formula & symmetry & system & theory & remark & surface energy [J/m²] & observed \\
\hline
monoclinic InGaO3 & C2/m & (100) surface, 6.5 Å film & SevenNet-0 (machine-learned potential) & - & 0.36 & - \\
C14 ZrOs$_2$ (10-10) & - & 4.5 Å thin film & PBEsol & - & 2.96 & - \\
cubic disilver oxide (1 1 1) & Pn-3m & 10.9 Å thin film & MACE-MPA-0+D3(BJ) (machine-learned potential) & - & 0.78 & - \\
intermetallic RuIr (10-11) & R-3m & 9.4 Å thin film & PET-OMat-S (machine-learned potential) & - & 2.77 & - \\
ordered GaP$_{0.4}$As$_{0.6}$ (11-20) & R3m & 4.0 Å thin film & PET-OMAD-S (machine-learned potential) & - & 0.61 & - \\
Hf$_3$Si$_2$ (hafnium silicide) & P4/mbm & (1 0 0)-oriented surface, 10.5 Å thin film & LDA & doubtful: it includes the strain energy of another functional's geometry & 2.69 & - \\
intermetallic Mg$_2$Cd (0 0 1) & Cmcm & 12.6 Å thin film & SevenNet-0 (machine-learned potential) & - & 0.49 & - \\
MoGeSi (1 1 0) & I4mm & 9.3 Å thin film & PBE & - & 1.89 & - \\
intermetallic PtAu (10-10) & R-3m & 4.9 Å thin film & PET-MAD-S 1.6 (machine-learned potential) & - & 1.33 & - \\
InScO3 & C2/m & (100) surface, 11.5 Å film & AM05 & doubtful: it includes the strain energy of another functional's geometry & 0.87 & - \\
Cd$_3$SSe$_2$ (0 1 0) & Imm2 & 19.1 Å thin film & r²SCAN & doubtful: it includes the strain energy of another functional's geometry & 0.36 & - \\
intermetallic RhCo (11-20) & P-6m2 & 7.8 Å thin film & PBEsol & - & 2.75 & - \\
Al$_2$NP (11-20) & R3m & 10.3 Å thin film & PBEsol & - & 0.44 & - \\
Al5GaN6 & P31m & (10-10) surface, 14.1 Å film & LDA & doubtful: it includes the strain energy of another functional's geometry & 2.72 & - \\
MoSi2-type Hf$_2$Cu (1 1 0) & I4/mmm & 4.4 Å thin film & SevenNet-l3i5 (machine-learned potential) & - & 1.30 & - \\
indium metal (10-11) & R-3m & 8.6 Å thin film & WC & doubtful: it includes the strain energy of another functional's geometry & 0.39 & In (I4/mmm): mean surface energy 0.63 J/m² (generally measured just below the melting point) \\